Computed values

Crystal  Space group  Theory  Remark  Result
MgZn3W4O16  P2  r2SCAN  -  lattice constant a 6.756 Å; cell length b 5.714 Å; cell length c 6.816 Å; volumetric mass density 7.657 g cm⁻³; mean nearest-neighbour (NN) spacing 1.868 Å; β (conventional cell) 92.83 °
ZnCa3O  Pm-3m  r2SCAN-L  -  formation energy per atom -1.3 eV atom⁻¹
In4P2AsSb  P-42m  MS2  -  formation energy per atom -0.2 eV atom⁻¹
MoRu4Co  R3  PBEsol  -  lowest zone-center optical phonon frequency (negative if imaginary) 153.4 cm^-1
AlCu2W  P4mm  EAM (force field)  -  cell volume per atom 15 Å³/atom
V5Si  R-3m  HSE06  doubtful: the cells may differ in a second way, such as a distortion that only some of them made, so their differences needn't come from the stated change  lowest zone-center optical phonon frequency (negative if imaginary) 73.82 cm^-1
Co4Ru2ScZrC2  I4/mmm  r2SCAN+rVV10  -  formation energy per atom -0.2 eV atom⁻¹
Al3Mn4Si  P4/mmm  PET-OMat-S (machine-learned potential)  -  cell volume per atom 12 Å³/atom